When magnesium silicon nitride (space group R3m) (+3% equibiaxial strain in (0001)) is calculated with PET-OMat-S+D3(BJ) (machine-learned potential), the volume is 11 Å³/atom. When a sheet of CdNiTiTe4 (+0.5% biaxial strain in its plane) is calculated with PBEsol, the theoretical band gap is 0.0 eV. When Mg₂TiGeO₆ (space group R3) (+0.5% equibiaxial strain in (0001)) is calculated with PBEsol, the directionally averaged hole effective mass (harmonic mean) is 1.562 m0, the strain-induced change in total energy is 0.533 meV per atom and the mean in-plane stress (negative in compression) is 2.048 GPa. We ran WC on CaCuO2 (space group P4/mmm) and found that its volume is 12 Å³/atom. We ran PBE on Sc2GaAlN4 (space group Pmm2) and found that its directionally averaged hole effective mass (harmonic mean) is 0.476 m0. We ran SCAN on potassium lanthanum ruthenium oxide (KLaRu₂O₆) (space group P4/mmm) and found that its mean density of states in a window of roughly ±0.2 eV centred on E_F is 0.710 states/eV per atom. When tungsten(VI) sulfide (space group Pm3̄m) is calculated with r2SCAN (remark: doubtful: it includes the strain energy of another functional's geometry), the ΔE_f is 0.0 eV per atom. We ran PET-OMAD-S (machine-learned potential) on scandium indium nitride (Sc₂InN₃) (space group Immm) (ε_biax = +2.4% in the (001) plane, all other strains zero) and found that its frequency of the lowest Γ-point optical mode (negative values denote imaginary frequencies) is 130.7 1/cm.